Simulation summary

LDA predicts that a neutral S-on-Se antisite defect (SSe) in AlPS2Se2 (P222) (vs. pure elements, 24 atoms/cell) (remark: doubtful: it includes the strain energy of another functional's geometry) has a defect formation enthalpy ΔH_f of -0.53 eV. LDA gives ScHf4Rh5 (P4/mmm) (remark: doubtful: it includes the strain energy of another functional's geometry) an enthalpy of formation of -0.90 eV per atom. LDA predicts that the (010) surface of Ga2SSeTe (Cc) (13.7 Å film) has an ionisation energy of 5.38 eV. PBEsol gives the (100) face of MgZn2Se3 (I-4m2) (t_film = 6.1 Å) an ionisation energy of 5.70 eV. PBEsol predicts that a (110) film of NbPt2 (about 10 Å thick, with Ta for the outermost Nb) has a DOS within ~0.2 eV of E_F of 0.592 states/eV per atom. vdW-DF3-opt1 gives Au3AgSn3 (R-3) a DOS within ~0.4 eV of E_F of 0.357 states/eV per atom. PBEsol predicts that the (111) face of L12 YPd3 (t_film = 9.4 Å) has an E_surf of 1.61 J m⁻². BEEF-vdW predicts that Nb2C (P-3m1) has a DOS within ~0.4 eV of E_F of 0.498 states/eV per atom. r²SCAN+rVV10 gives a 2D form of HfZrSnSe6 (R3) (1 ML) an ionisation energy of 6.17 eV. r2SCAN predicts that a neutral Ti-on-Ga antisite defect (TiGa) in Ti3Ir2Ga3 (P-62m) (vs. pure elements, 24 atoms/cell) has a defect formation enthalpy ΔH_f of 0.96 eV. TM gives U3WN8 (Pm-3m) an average volume per atom of 11.4 Å^3/atom. TM gives a neutral Zr-on-Ti antisite defect (ZrTi) in ordered Hf0.25Zr0.5Ti0.25N (I-4m2) (periodic cell with 32 atoms) a DOS within ~0.4 eV of E_F of 0.372 states/eV per atom.